Simulation summary

## MgZnO2 (P3m1)
PBE+U results
ΔE (vs. Pmn21 phase): 0.24 meV per atom

## ordered Ga<sub>0.5</sub>Al<sub>0.5</sub>N (P3m1)
r²SCAN results
ΔE (vs. Pmn21 phase): 4.91 meV per atom